When the (11-20) surface of NaSmSe2 (space group R-3m) (6.3 Å film) is calculated with DFT-PBEsol, the avg. NN distance r<sub>NN</sub> is 2.848 Å, the slab thickness d between the centres of the outermost atoms is 4.221 Å and the closest atom–atom distance is 2.819 Å.
We ran DFT-PBEsol on the BaIn<sub>4</sub>Sb<sub>2</sub>(010) surface (space group C2/m, #12) (7.6 Å film) and found that its avg. NN distance r<sub>NN</sub> is 2.993 Å, its slab thickness d between the centres of the outermost atoms is 5.544 Å and its closest atom–atom distance is 2.841 Å.
When the Mg<sub>2</sub>HgZnTe<sub>4</sub>(11-20) surface (space group P3m1, #156) (6.7 Å film) is calculated with DFT-r2SCAN, the avg. NN distance r<sub>NN</sub> is 2.702 Å, the slab thickness d between the centres of the outermost atoms is 5.120 Å and the closest atom–atom distance is 2.572 Å.
When the (110) surface of IrCo2Ni2Al5 (space group P4mm) (6.1 Å film) is calculated with DFT-r2SCAN, the avg. NN distance r<sub>NN</sub> is 2.454 Å, the slab thickness d between the centres of the outermost atoms is 4.415 Å and the closest atom–atom distance is 2.393 Å.
When a (010)-cut slab of Hg<sub>3</sub>ZnS<sub>4</sub> (about 8 Å thick (on the ordered crystal's own axes), with Se for the outermost S) is calculated with DFT-PBEsol, the avg. NN distance r<sub>NN</sub> is 2.409 Å, the out-of-plane distance between the outermost atoms is 7.060 Å and the nearest-neighbour separation between a substitutional atom and the host film is 2.379 Å.
When the TiAgAl<sub>2</sub>(110) surface (space group P4mm, #99) (10.5 Å film) is calculated with DFT-r2SCAN, the avg. NN distance r<sub>NN</sub> is 2.699 Å, the slab thickness d between the centres of the outermost atoms is 8.652 Å and the closest atom–atom distance is 2.681 Å.
We ran DFT-r2SCAN on the K<sub>2</sub>LaReN<sub>4</sub>(100) surface (space group I-4, #82) (6.1 Å film) and found that its avg. NN distance r<sub>NN</sub> is 2.124 Å, its slab thickness d between the centres of the outermost atoms is 6.028 Å and its closest atom–atom distance is 1.803 Å.
We ran DFT-r2SCAN on the Pb<sub>5</sub>HgTe<sub>6</sub>(010) surface (space group C2/m, #12) (20.3 Å film) and found that its avg. NN distance r<sub>NN</sub> is 3.035 Å, its slab thickness d between the centres of the outermost atoms is 19.07 Å and its closest atom–atom distance is 2.658 Å.
We ran DFT-HSE06 on the gamma-cesium lead iodide(001) surface (8.8 Å film) and found that its avg. NN distance r<sub>NN</sub> is 3.291 Å, its slab thickness d between the centres of the outermost atoms is 7.562 Å and its closest atom–atom distance is 3.053 Å.
When the (101) surface of Hf4MoGe3 (space group I4/mcm) (9.3 Å film) is calculated with DFT-r2SCAN, the avg. NN distance r<sub>NN</sub> is 2.678 Å, the slab thickness d between the centres of the outermost atoms is 8.075 Å and the closest atom–atom distance is 2.495 Å.
When the Ag<sub>5</sub>Al<sub>2</sub>(10-11) surface (space group R-3m, #166) (5.0 Å film) is calculated with DFT-r2SCAN, the avg. NN distance r<sub>NN</sub> is 2.665 Å and the closest atom–atom distance is 2.584 Å.
We ran DFT-PBEsol on a (001)-cut slab of germanium dioxide (about 10 Å thick, with S for the outermost O) and found that its avg. NN distance r<sub>NN</sub> is 1.912 Å, its out-of-plane distance between the outermost atoms is 11.97 Å and its nearest-neighbour separation between a substitutional atom and the host film is 2.174 Å.